1. a Ga vacancy near the interface of Al2O3 on GaN(0001), 3.4 Å into the GaN from interface 1, the Ga face, (0001), of GaN against Al2O3, at a site bonded to 4 N: r2SCAN (remark: one site in one model; a metastable level in HSE06; the same calculation in HSE06 missed its lab check) trap energy E$_T$ − E$_V$ for the 0/-1 transition, with respect to the GaN valence band 1.07 eV, trap energy E$_T$ − E$_V$ for the -1/-2 transition, with respect to the GaN valence band 1.34 eV
2. F adatom on Mo(111): detailed balance with unit sticking on r²SCAN+rVV10//rev-vdW-DF2 (remark: the same calculation in rev-vdW-DF2 missed its lab check on binding energies) log10 k$_{des}$(200 °C) in s⁻¹ -41.0, log10 k$_{des}$(300 °C) in s⁻¹ -31.4, log10 k$_{des}$(400 °C) in s⁻¹ -24.6